Simulation summary

Within optB86b-vdW, Ga substituting for Ge (next to 1 C) in Ge3Si2C [Cm] (1 in 18) (remark: doubtful: it includes the strain energy of another functional's geometry) is found to have a substitution energy E$_{sub}$ of -0.3 eV.
The point defect Bi$_{\mathrm{Mo}}$ (site 2 of 2) in WMo$_{2}$S$_{6}$ [Cm] (1 in every 6 substituted) was studied in MACE-MPA-0+D3(BJ) (machine-learned potential), where its substitution energy E$_{sub}$ equals 5.9 eV.
A (11-20)-oriented surface of Sr$_{2}$OS [R-3m] (7.9 Å thick film) was studied in DFT-LDA, where its valence band maximum below the vacuum level equals 3.8 eV.
Within r2SCAN meta-GGA, the point defect Pb$_{\mathrm{Al}}$ (12-fold site) in Pt$_{3}$Zn$_{3}$Al$_{2}$ [Pm] (1 in every 8 substituted) is found to have a substitution energy E$_{sub}$ of 2.9 eV.
Within SevenNet-0 (machine-learned potential), a neutral O vacancy in MgZnO2 [R-3m] (28-atom cell, from the pure elements) is found to have a formation energy of 5.7 eV.
Within GGA-PBEsol, C substituting for N (next to 1 Nb and 5 Ta) in Ta2NbN3 [Cm] (5.56% C) (remark: doubtful) is found to have an average DOS within approximately ±0.4 eV of the Fermi level of 0.159 states/eV per atom.
Within GGA-PBEsol, a (110)-oriented surface of NaCl-type silver iodide (8.5 Å thick film) is found to have an average nearest-neighbor distance of 2.836 Å, a film thickness measured between the outermost atomic centers of 6.606 Å and a smallest interatomic separation of 2.805 Å.
The point defect Sb$_{\mathrm{Te}}$ in K$_{2}$MnTe$_{2}$ [Ibam] (12.5% Sb-doped) was studied in revPBE, where its total magnetization of the cell equals 19 Bohr magnetons and its max. atomic spin moment m$_{s}$ equals 4.534 Bohr magnetons.